Simulation summary

As substituting for O in cubic SrTiO3 (space group Pm-3m) (1 in 24) was studied in SCAN+rVV10 (remark: doubtful: it includes the strain energy of another functional's geometry), where its substitution energy E_sub equals 9.92 eV.
Within HSE06, Nb substituting for Cu in 2H-ScCuO2 (space group P63/mmc) (1 in 8) is found to have a substitution energy E_sub of 1.85 eV.
Within r2SCAN, a tin dopant on a bismuth site (Sn_Bi) in palladium bismuth manganese oxide (Pd₃Bi₂MnO₈) (space group P1̄) (1/4 substitution) is found to have a substitution energy E_sub of 0.10 eV.
Within r2SCAN, a manganese dopant on a scandium site (Mn_Sc) in LaScAl₂ intermetallic (space group Fm3̄m) (1/8 substitution) is found to have a substitution energy E_sub of 1.01 eV.
A lead dopant on an indium site (Pb_In) in InAgSTe (space group I2₁2₁2₁) (1/8 substitution) was studied in WC (remark: doubtful: it includes the strain energy of another functional's geometry), where its substitution energy E_sub equals 0.99 eV.
Within optB86b-vdW, Al substituting for Zn (site 2 of 2) in MgZnO2 (space group C222) (1 in 12) (remark: doubtful: it includes the strain energy of another functional's geometry) is found to have a substitution energy E_sub of -2.71 eV.
A tungsten dopant on an antimony site (W_Sb) in Y₆Sb₂As₃Te (space group P1̄) (1/6 substitution) was studied in PET-OMat-S (machine-learned potential), where its substitution energy E_sub equals 6.70 eV.
A sulfur dopant on a nitrogen site (S_N) in copper palladium nitride (space group Pm3̄m) (1/8 substitution) was studied in MS1 (remark: doubtful: it includes the strain energy of another functional's geometry), where its substitution energy E_sub equals 1.39 eV.
I substituting for Cl in KAgOsCl6 (space group P312) (1 in 18) was studied in r²SCAN+rVV10 (remark: doubtful: it includes the strain energy of another functional's geometry), where its substitution energy E_sub equals 0.33 eV.
A gold dopant on a silicon site (Au_Si) in wadsleyite-type zinc orthosilicate (1/4 substitution) was studied in WC (remark: doubtful: it includes the strain energy of another functional's geometry), where its substitution energy E_sub equals 10.76 eV.
A vanadium dopant on a niobium site in A15 triniobium germanide (1/24 substitution) was studied in PBEsol, where its substitution energy E_sub equals 0.15 eV.
A sodium dopant on a gallium site (Na_Ga) (site 2 of 2) in monoclinic digallium trisulfide (space group Cc) (1/12 substitution) was studied in WC (remark: doubtful: it includes the strain energy of another functional's geometry), where its substitution energy E_sub equals 0.77 eV.
Within MACE-MPA-0 (machine-learned potential), a tungsten dopant on a vanadium site (W_V) (site 2 of 2) in tantalum niobium vanadium carbide (Ta₃NbV₂C₆) (space group P3m1) (1/8 substitution) is found to have a substitution energy E_sub of 0.80 eV.
A palladium dopant on a rhodium site (Pd_Rh) in Nb₅Ir₄Rh intermetallic (space group P4/mmm) (1/4 substitution) was studied in r2SCAN, where its substitution energy E_sub equals 0.24 eV.
Within MS0, an arsenic dopant on a selenium site (As_Se) (site 5 of 5) in ZrSSe (space group P3m1) (1/15 substitution) (remark: doubtful: it includes the strain energy of another functional's geometry) is found to have a substitution energy E_sub of 2.38 eV.
Pt substituting for Ir (site 2 of 2) in RuIr3 (space group I4/mmm) (1 in 24) was studied in rVV10 (remark: doubtful: it includes the strain energy of another functional's geometry), where its substitution energy E_sub equals 0.27 eV.